Formula & Space group & System & Method & Remark & Result \\
\hline
MgCdSSe & P3m1 & -0.5% biaxial strain in the (0001) plane & r2SCAN & - & E_strained − E_unstrained 0.437 meV per atom; ⟨σ_∥⟩ (tension positive) -0.456 GPa \\
As4Se3 & R-3m & +1.5% uniaxial strain along [1-100], other dimensions held & BEEF-vdW & - & E_strained − E_unstrained 1.614 meV per atom; axial stress under uniaxial loading (tensile positive) 1.408 GPa \\
CsK4CuO2Se & P4/mmm & +1.5% uniaxial strain along [001], other dimensions held & MACE-MPA-0 (machine-learned potential) & - & E_strained − E_unstrained 1.070 meV per atom; axial stress under uniaxial loading (tensile positive) 0.737 GPa \\
Bi2Sr3Se6 & R-3m & -1.5% uniaxial strain along [1-100], other dimensions held & rVV10 & - & E_strained − E_unstrained 1.751 meV per atom; axial stress under uniaxial loading (tensile positive) -1.239 GPa \\
TlK2RbBr4 & P2/m & +2.4% biaxial strain in the (001) plane & MACE-MPA-0 (machine-learned potential) & - & E_strained − E_unstrained 1.826 meV per atom; ⟨σ_∥⟩ (tension positive) 0.314 GPa \\
PdKCsGe2 & P-6m2 & -1% biaxial strain in the (10-10) plane & PBEsol & - & E_strained − E_unstrained 2.253 meV per atom; ⟨σ_∥⟩ (tension positive) -0.897 GPa \\
Ir6TiHfSc4 & C2/m & +1% biaxial strain in the (100) plane, other dimensions held & PET-OMat-S (machine-learned potential) & - & E_strained − E_unstrained 4.051 meV per atom; ⟨σ_∥⟩ (tension positive) 3.778 GPa \\
chalcopyrite CuBSe2 & - & -4.5% uniaxial strain along [001] & PBEsol+D3 & - & E_strained − E_unstrained 7.110 meV per atom; axial stress under uniaxial loading (tensile positive) -2.949 GPa \\
half-Heusler RuTaSb & - & +3.6% uniaxial strain along [001] & PBEsol & - & E_strained − E_unstrained 14.04 meV per atom; axial stress under uniaxial loading (tensile positive) 6.571 GPa \\
CoGe2 (cobalt digermanide) & Cmce & +3% biaxial strain in the (100) plane, other dimensions held & PET-MAD-S 1.6 (machine-learned potential) & - & E_strained − E_unstrained 21.29 meV per atom; ⟨σ_∥⟩ (tension positive) 7.585 GPa \\
B2PAs & P-4m2 & +1.5% shear strain between [100] and [001] & r2SCAN & - & E_strained − E_unstrained 1.555 meV per atom; σ_shear 2.629 GPa \\
ordered Mg0.5Zn0.5Te & P-4m2 & +2.4% uniaxial strain along [001] & PBEsol & - & E_strained − E_unstrained 1.747 meV per atom; axial stress under uniaxial loading (tensile positive) 0.807 GPa \\
CoB (cobalt monoboride) & Pnma & +3% biaxial strain in the (010) plane & MACE-MPA-0 (machine-learned potential) & - & E_strained − E_unstrained 12.80 meV per atom; ⟨σ_∥⟩ (tension positive) 8.194 GPa \\
TiGeO4 & I-4m2 & +2% biaxial strain in the (001) plane, other dimensions held & LDA & - & E_strained − E_unstrained 12.14 meV per atom; ⟨σ_∥⟩ (tension positive) 8.390 GPa \\
Hg5SSeTe3 & R3m & +2% uniaxial strain along [0001], other dimensions held & LDA & - & E_strained − E_unstrained 3.120 meV per atom; axial stress under uniaxial loading (tensile positive) 1.604 GPa \\
Li2TlAsI6 & R-3 & +1% uniaxial strain along [0001] & MACE-MPA-0 (machine-learned potential) & - & E_strained − E_unstrained 0.134 meV per atom; axial stress under uniaxial loading (tensile positive) 0.110 GPa \\
ZnBa2Te2F2 & P-4m2 & +3.38% shear strain between [001] and [100] & r2SCAN & - & E_strained − E_unstrained 2.946 meV per atom; σ_shear 1.041 GPa \\
Janus SnSSe & - & +3% uniaxial strain along [11-20], other dimensions held & PET-OMAD-S+D3(BJ) (machine-learned potential) & - & E_strained − E_unstrained 6.983 meV per atom; axial stress under uniaxial loading (tensile positive) 3.219 GPa \\
hexagonal tungsten silicide & P6222 & +2% biaxial strain in the (10-10) plane, other dimensions held & r2SCAN & - & E_strained − E_unstrained 19.07 meV per atom; ⟨σ_∥⟩ (tension positive) 10.90 GPa \\
NaGeO6I & P312 & -2% biaxial strain in the (0001) plane & r2SCAN & - & E_strained − E_unstrained 10.93 meV per atom; ⟨σ_∥⟩ (tension positive) -7.175 GPa \\
InSe (indium(II) selenide) & C2/m & +0.75% biaxial strain in the (100) plane & PET-MAD-S 1.6+D3(BJ) (machine-learned potential) & doubtful: it relaxed to a cell whose proportions differ from the given one's by over 8% & E_strained − E_unstrained 0.454 meV per atom; ⟨σ_∥⟩ (tension positive) 0.372 GPa \\
α-SnS & Pnma & +2% biaxial strain in the (100) plane, other dimensions held & r2SCAN & - & E_strained − E_unstrained 4.881 meV per atom; ⟨σ_∥⟩ (tension positive) 1.446 GPa \\
Ga3In2As4Sb & R3m & +2% biaxial strain in the (0001) plane, other dimensions held & GFN1-xTB (tight binding) & - & E_strained − E_unstrained 7.311 meV per atom; ⟨σ_∥⟩ (tension positive) 2.144 GPa \\
SnCdPbS3 & P3m1 & -0.75% biaxial strain in the (0001) plane & PBEsol & - & E_strained − E_unstrained 0.762 meV per atom; ⟨σ_∥⟩ (tension positive) -0.712 GPa \\